Relaxed structures from a DFT study of RuOF4 adsorbed on Ru(0001) precovered with 4.9 C2H5 per nm²

They can include metastable forms and reference structures, such as a clean host or a free molecule. Learned potentials proposed many of the starting structures, and made any amorphous part.

A slab (C10F4H25ORu65), relaxed in rev-vdW-DF2 with the first 32 atoms held:
105
Lattice="10.8425 0 0 -5.4212 9.3898 0 0 0 25" pbc="T T F"
Ru 0 1.565 6
Ru 2.711 1.565 6
Ru 5.421 1.565 6
Ru 8.132 1.565 6
Ru -1.355 3.912 6
Ru 1.355 3.912 6
Ru 4.066 3.912 6
Ru 6.777 3.912 6
Ru -2.711 6.26 6
Ru 0 6.26 6
Ru 2.711 6.26 6
Ru 5.421 6.26 6
Ru -4.066 8.607 6
Ru -1.355 8.607 6
Ru 1.355 8.607 6
Ru 4.066 8.607 6
Ru 1.355 0.783 8.138
Ru 4.066 0.783 8.138
Ru 6.777 0.783 8.138
Ru 9.487 0.783 8.138
Ru 0 3.13 8.138
Ru 2.711 3.13 8.138
Ru 5.421 3.13 8.138
Ru 8.132 3.13 8.138
Ru -1.355 5.477 8.138
Ru 1.355 5.477 8.138
Ru 4.066 5.477 8.138
Ru 6.777 5.477 8.138
Ru -2.711 7.825 8.138
Ru 0 7.825 8.138
Ru 2.711 7.825 8.138
Ru 5.421 7.825 8.138
Ru 4.076 3.886 10.173
Ru -0.02 6.248 10.243
Ru 2.7 6.271 10.235
Ru -0.014 1.541 10.263
Ru 8.162 1.548 10.269
Ru 2.737 1.588 10.286
Ru 5.408 1.587 10.287
Ru -1.355 3.914 10.275
Ru 1.385 3.897 10.276
Ru 6.758 3.917 10.305
Ru -2.712 6.254 10.288
Ru 5.431 6.271 10.271
Ru -4.075 8.601 10.302
Ru -1.344 8.615 10.274
Ru 1.368 8.611 10.296
Ru 4.079 8.607 10.307
Ru 4 5.416 12.204
Ru 1.367 0.796 12.308
Ru 6.78 0.814 12.313
Ru 0.034 3.111 12.301
Ru 8.128 3.136 12.311
Ru 1.327 5.483 12.296
Ru -2.67 7.839 12.329
Ru -0.003 7.792 12.309
Ru 2.741 7.757 12.346
Ru 4.059 0.701 12.383
Ru 9.478 0.766 12.429
Ru -1.308 5.492 12.354
Ru 6.83 5.476 12.388
Ru 5.411 7.869 12.432
Ru 2.676 3.131 12.46
Ru 5.488 3.081 12.478
O 4.234 4.148 13.745
C 6.667 2.452 14.117
C 1.479 2.593 14.136
C -0.108 6.08 14.095
H 6.923 1.321 14.156
H 0.355 2.899 14.159
H 7.715 2.967 14.155
H 0.988 5.739 14.21
H 1.417 1.472 14.304
H 0.008 7.199 14.29
H -2.506 7.68 14.319
Ru 4.928 6.076 14.351
F 3.06 6.989 14.364
C 4.031 0.258 14.483
F 6.832 5.406 14.507
C 9.5 0.932 14.621
F 5.638 7.927 14.583
H 5.061 0.005 14.782
H 9.363 2.016 14.769
H -0.292 0.712 14.852
H 3.794 1.236 14.924
C -2.371 8.603 14.977
H -3.38 8.991 15.149
H -0.742 4.402 15.34
C -0.803 5.499 15.344
H 2.183 9.356 15.296
C 2.001 3.198 15.448
H 2.021 4.296 15.409
H -1.868 5.762 15.382
C 6.173 2.712 15.548
C 8.641 0.155 15.618
H 3.031 2.881 15.653
H 5.877 3.755 15.697
H 5.319 2.066 15.783
H 3.655 8.568 15.843
H -2.037 8.12 15.915
F 4.612 5.77 16.232
H 6.973 2.477 16.27
H 1.367 2.886 16.296
H -0.316 5.865 16.265
H 8.584 0.721 16.566

A slab (C10F4H25ORu65), relaxed in rev-vdW-DF2 with the first 32 atoms held:
105
Lattice="10.8425 0 0 -5.4212 9.3898 0 0 0 25" pbc="T T F"
Ru 0 1.565 6
Ru 2.711 1.565 6
Ru 5.421 1.565 6
Ru 8.132 1.565 6
Ru -1.355 3.912 6
Ru 1.355 3.912 6
Ru 4.066 3.912 6
Ru 6.777 3.912 6
Ru -2.711 6.26 6
Ru 0 6.26 6
Ru 2.711 6.26 6
Ru 5.421 6.26 6
Ru -4.066 8.607 6
Ru -1.355 8.607 6
Ru 1.355 8.607 6
Ru 4.066 8.607 6
Ru 1.355 0.783 8.138
Ru 4.066 0.783 8.138
Ru 6.777 0.783 8.138
Ru 9.487 0.783 8.138
Ru 0 3.13 8.138
Ru 2.711 3.13 8.138
Ru 5.421 3.13 8.138
Ru 8.132 3.13 8.138
Ru -1.355 5.477 8.138
Ru 1.355 5.477 8.138
Ru 4.066 5.477 8.138
Ru 6.777 5.477 8.138
Ru -2.711 7.825 8.138
Ru 0 7.825 8.138
Ru 2.711 7.825 8.138
Ru 5.421 7.825 8.138
Ru -0.009 1.539 10.248
Ru 4.065 3.887 10.184
Ru 2.703 6.281 10.22
Ru 8.159 1.55 10.277
Ru 2.704 1.575 10.273
Ru 5.434 1.578 10.274
Ru -1.363 3.91 10.268
Ru 1.374 3.907 10.263
Ru 6.755 3.919 10.313
Ru -2.708 6.257 10.312
Ru 0.014 6.265 10.272
Ru 5.437 6.265 10.275
Ru -4.08 8.606 10.283
Ru -1.324 8.586 10.262
Ru 1.36 8.597 10.303
Ru 4.085 8.607 10.3
Ru 4.006 5.414 12.228
Ru 4.041 0.767 12.3
Ru 6.778 0.814 12.315
Ru 0.049 3.123 12.285
Ru 8.132 3.133 12.316
Ru 2.775 3.158 12.31
Ru 1.308 5.407 12.346
Ru -1.329 5.472 12.327
Ru 2.737 7.748 12.349
Ru -2.679 7.855 12.316
Ru 1.43 0.767 12.358
Ru 9.52 0.799 12.406
Ru 6.825 5.469 12.402
Ru 0.012 7.824 12.414
Ru 5.428 7.897 12.44
Ru 5.472 3.093 12.488
O 4.279 4.235 13.816
C 2.632 0.235 14.08
H 3.763 0.54 14.123
C 0.359 4.576 14.12
H 6.893 1.241 14.157
C 6.543 2.35 14.157
H 0.082 3.451 14.164
H 7.516 2.92 14.3
H -2.734 8.498 14.254
H -0.622 5.057 14.39
Ru 5.012 6.11 14.355
F 3.183 7.097 14.366
F 6.867 5.33 14.522
C 9.588 1.177 14.56
C 0.092 7.941 14.589
F 5.75 7.97 14.566
H 9.283 2.232 14.672
H -0.176 1.163 14.753
H 1.094 7.549 14.806
H 0.141 9.018 14.806
H -1.769 6.743 14.97
H 2.24 4.139 15.151
C 1.316 4.712 15.318
H 7.831 0.103 15.39
C 2.159 0.806 15.429
H 2.005 1.892 15.367
H 4.824 1.993 15.457
C 5.813 2.47 15.501
H 1.624 5.75 15.487
C -0.96 7.28 15.497
C 8.882 0.331 15.615
H 1.228 0.321 15.743
H 5.668 3.522 15.776
H 3.963 8.762 15.769
H -1.458 8.023 16.139
H 2.909 0.617 16.216
H 0.834 4.338 16.238
F 4.721 5.866 16.243
H -0.492 6.55 16.175
H 6.398 1.982 16.298
H 8.896 0.877 16.577

A slab (C10F4H25ORu65), relaxed in rev-vdW-DF2 with the first 32 atoms held:
105
Lattice="10.8425 0 0 -5.4212 9.3898 0 0 0 25" pbc="T T F"
Ru 0 1.565 6
Ru 2.711 1.565 6
Ru 5.421 1.565 6
Ru 8.132 1.565 6
Ru -1.355 3.912 6
Ru 1.355 3.912 6
Ru 4.066 3.912 6
Ru 6.777 3.912 6
Ru -2.711 6.26 6
Ru 0 6.26 6
Ru 2.711 6.26 6
Ru 5.421 6.26 6
Ru -4.066 8.607 6
Ru -1.355 8.607 6
Ru 1.355 8.607 6
Ru 4.066 8.607 6
Ru 1.355 0.783 8.138
Ru 4.066 0.783 8.138
Ru 6.777 0.783 8.138
Ru 9.487 0.783 8.138
Ru 0 3.13 8.138
Ru 2.711 3.13 8.138
Ru 5.421 3.13 8.138
Ru 8.132 3.13 8.138
Ru -1.355 5.477 8.138
Ru 1.355 5.477 8.138
Ru 4.066 5.477 8.138
Ru 6.777 5.477 8.138
Ru -2.711 7.825 8.138
Ru 0 7.825 8.138
Ru 2.711 7.825 8.138
Ru 5.421 7.825 8.138
Ru 2.709 1.545 10.242
Ru 4.07 3.905 10.201
Ru 2.7 6.28 10.241
Ru -0.006 1.539 10.274
Ru 5.435 1.574 10.278
Ru 8.156 1.553 10.272
Ru -1.357 3.91 10.278
Ru 1.358 3.928 10.266
Ru 6.751 3.918 10.308
Ru -2.718 6.255 10.269
Ru 0.024 6.266 10.276
Ru 5.424 6.261 10.28
Ru -4.085 8.604 10.273
Ru -1.321 8.6 10.261
Ru 1.377 8.603 10.287
Ru 4.08 8.602 10.302
Ru 4.055 0.773 12.311
Ru 6.776 0.805 12.324
Ru 0.039 3.137 12.312
Ru 2.732 3.097 12.259
Ru 8.124 3.126 12.318
Ru 3.995 5.388 12.276
Ru -1.354 5.506 12.296
Ru -2.65 7.852 12.294
Ru 1.43 0.808 12.364
Ru 9.5 0.785 12.407
Ru 1.328 5.394 12.393
Ru 6.826 5.471 12.379
Ru 2.733 7.746 12.375
Ru -0.052 7.787 12.365
Ru 5.444 7.923 12.424
Ru 5.485 3.122 12.505
O 4.446 4.364 13.915
H 3.78 0.998 14.138
C 2.674 1.398 14.098
C 6.611 2.367 14.136
C -1.298 7.285 14.118
H 6.867 1.228 14.158
H 2.851 2.514 14.217
H 7.639 2.869 14.237
H 0.425 3.378 14.25
H -2.346 7.75 14.24
C 0.698 4.498 14.295
H -1.538 6.207 14.331
Ru 5.156 6.171 14.345
F 3.284 7.09 14.376
F 7.016 5.409 14.499
F 5.85 8.079 14.527
C 9.6 1.073 14.564
H -0.244 4.955 14.627
H -0.175 0.895 14.728
H 9.439 2.156 14.704
H 7.786 0.018 15.316
H 2.674 4.161 15.256
H 0.515 7.37 15.346
C -0.492 7.81 15.321
H -0.37 8.902 15.275
C 2.192 0.972 15.497
C 5.984 2.569 15.523
C 1.697 4.617 15.453
H -3.474 9.293 15.543
C 8.814 0.281 15.609
H 4.971 2.145 15.563
H 1.901 5.675 15.668
H 1.289 1.533 15.777
H 5.912 3.635 15.77
H 3.896 8.729 15.849
H 2.96 1.198 16.257
H 6.596 2.073 16.293
F 4.972 6.009 16.257
H -1.003 7.56 16.267
H 1.273 4.16 16.365
H 8.748 0.873 16.541

A slab (C10F4H25ORu65), relaxed in rev-vdW-DF2 with the first 32 atoms held:
105
Lattice="10.8425 0 0 -5.4212 9.3898 0 0 0 25" pbc="T T F"
Ru 0 1.565 6
Ru 2.711 1.565 6
Ru 5.421 1.565 6
Ru 8.132 1.565 6
Ru -1.355 3.912 6
Ru 1.355 3.912 6
Ru 4.066 3.912 6
Ru 6.777 3.912 6
Ru -2.711 6.26 6
Ru 0 6.26 6
Ru 2.711 6.26 6
Ru 5.421 6.26 6
Ru -4.066 8.607 6
Ru -1.355 8.607 6
Ru 1.355 8.607 6
Ru 4.066 8.607 6
Ru 1.355 0.783 8.138
Ru 4.066 0.783 8.138
Ru 6.777 0.783 8.138
Ru 9.487 0.783 8.138
Ru 0 3.13 8.138
Ru 2.711 3.13 8.138
Ru 5.421 3.13 8.138
Ru 8.132 3.13 8.138
Ru -1.355 5.477 8.138
Ru 1.355 5.477 8.138
Ru 4.066 5.477 8.138
Ru 6.777 5.477 8.138
Ru -2.711 7.825 8.138
Ru 0 7.825 8.138
Ru 2.711 7.825 8.138
Ru 5.421 7.825 8.138
Ru 4.074 3.889 10.175
Ru -0.021 6.247 10.241
Ru 2.701 6.269 10.236
Ru -0.011 1.543 10.258
Ru 2.733 1.586 10.287
Ru 5.403 1.587 10.284
Ru 8.166 1.551 10.271
Ru -1.358 3.913 10.28
Ru 1.382 3.897 10.277
Ru 6.76 3.914 10.306
Ru -2.711 6.253 10.288
Ru 5.429 6.269 10.27
Ru -4.072 8.603 10.3
Ru -1.345 8.614 10.273
Ru 1.369 8.608 10.29
Ru 4.083 8.609 10.308
Ru 3.998 5.418 12.211
Ru 1.356 0.793 12.318
Ru 6.765 0.81 12.296
Ru 0.028 3.108 12.309
Ru 8.124 3.125 12.323
Ru 1.327 5.481 12.298
Ru -2.669 7.839 12.328
Ru -0.003 7.792 12.306
Ru 2.747 7.755 12.341
Ru 4.057 0.702 12.382
Ru 9.473 0.769 12.431
Ru -1.311 5.493 12.361
Ru 6.835 5.47 12.385
Ru 5.423 7.856 12.422
Ru 2.668 3.126 12.457
Ru 5.482 3.089 12.473
O 4.228 4.149 13.746
C 6.624 2.442 14.123
C 1.452 2.581 14.125
C -0.083 6.13 14.072
H 6.759 1.295 14.152
H 7.716 2.846 14.165
H 0.325 2.899 14.153
H 1.018 5.791 14.193
H 0.043 7.259 14.244
H 1.363 1.46 14.314
H -2.493 7.722 14.345
Ru 4.952 6.069 14.353
F 3.116 7.069 14.392
C 4.051 0.289 14.487
F 6.849 5.375 14.497
C 9.192 0.578 14.591
F 5.772 7.868 14.582
H 8.155 0.228 14.712
H 5.083 0.046 14.786
H 4.38 9.092 14.817
H 3.812 1.27 14.917
C -2.343 8.64 15.002
H -3.347 9.035 15.183
H 2.048 4.308 15.339
C -0.758 5.596 15.35
H 9.164 2.657 15.411
C 1.995 3.213 15.417
H -0.639 4.507 15.408
H -1.834 5.808 15.37
C 9.508 1.637 15.642
C 6.141 2.732 15.551
H 3.016 2.874 15.63
H 5.106 2.402 15.691
H -0.256 1.689 15.842
H 6.189 3.8 15.78
H -1.997 8.165 15.939
F 4.652 5.757 16.234
H -0.292 6.036 16.249
H 6.767 2.191 16.279
H 1.363 2.956 16.284
H 9.036 1.351 16.599

A slab (C10H25Ru64), relaxed in rev-vdW-DF2 with the first 32 atoms held:
99
Lattice="10.8425 0 0 -5.4212 9.3898 0 0 0 25" pbc="T T F"
Ru 0 1.565 6
Ru 2.711 1.565 6
Ru 5.421 1.565 6
Ru 8.132 1.565 6
Ru -1.355 3.912 6
Ru 1.355 3.912 6
Ru 4.066 3.912 6
Ru 6.777 3.912 6
Ru -2.711 6.26 6
Ru 0 6.26 6
Ru 2.711 6.26 6
Ru 5.421 6.26 6
Ru -4.066 8.607 6
Ru -1.355 8.607 6
Ru 1.355 8.607 6
Ru 4.066 8.607 6
Ru 1.355 0.783 8.138
Ru 4.066 0.783 8.138
Ru 6.777 0.783 8.138
Ru 9.487 0.783 8.138
Ru 0 3.13 8.138
Ru 2.711 3.13 8.138
Ru 5.421 3.13 8.138
Ru 8.132 3.13 8.138
Ru -1.355 5.477 8.138
Ru 1.355 5.477 8.138
Ru 4.066 5.477 8.138
Ru 6.777 5.477 8.138
Ru -2.711 7.825 8.138
Ru 0 7.825 8.138
Ru 2.711 7.825 8.138
Ru 5.421 7.825 8.138
Ru 4.075 3.915 10.225
Ru -0.009 1.548 10.258
Ru 2.732 1.569 10.257
Ru 5.405 1.573 10.273
Ru 8.156 1.553 10.273
Ru -1.356 3.907 10.276
Ru 1.377 3.911 10.273
Ru 6.774 3.906 10.261
Ru -0.01 6.241 10.252
Ru 2.726 6.244 10.285
Ru -2.7 6.251 10.272
Ru 5.42 6.251 10.272
Ru -4.064 8.604 10.277
Ru -1.353 8.615 10.273
Ru 1.361 8.601 10.269
Ru 4.075 8.61 10.265
Ru 1.374 0.772 12.325
Ru 6.775 0.776 12.287
Ru 0.028 3.111 12.313
Ru 8.093 3.149 12.341
Ru 4.076 5.446 12.313
Ru 1.355 5.478 12.347
Ru 6.781 5.515 12.322
Ru -2.726 7.815 12.322
Ru -0.009 7.792 12.313
Ru 2.74 7.808 12.329
Ru 5.433 7.795 12.312
Ru 4.087 0.74 12.399
Ru 9.465 0.721 12.4
Ru 2.663 3.102 12.37
Ru 5.485 3.155 12.376
Ru -1.311 5.49 12.375
C 1.472 2.513 14.083
C -0.143 6.059 14.122
H 0.35 2.842 14.167
C 6.616 3.144 14.237
H 7.782 3.125 14.233
H 0.958 5.699 14.231
H 1.367 1.384 14.257
H -0.023 7.174 14.312
C 4.397 0.427 14.513
C 9.212 0.467 14.532
H 2.687 7.926 14.451
H 5.425 0.038 14.667
H 6.398 2.18 14.731
H 6.566 5.288 14.747
H -2.251 7.996 14.743
H 8.398 1.133 14.859
H 4.41 1.451 14.921
H 4.404 7.787 14.945
H 10.142 0.848 14.988
C 3.519 8.441 15.018
C 6.269 4.307 15.175
H -0.874 4.396 15.341
C -2.023 8.946 15.273
H 2.433 0.062 15.419
C 2.073 3.073 15.385
H 2.107 4.171 15.354
H 5.184 4.361 15.351
C -0.83 5.494 15.381
H 3.101 2.716 15.529
H -1.861 5.863 15.461
H 3.154 8.411 16.064
H 6.781 4.211 16.151
H 1.479 2.768 16.266
H -0.289 5.787 16.3
H -1.644 8.663 16.274
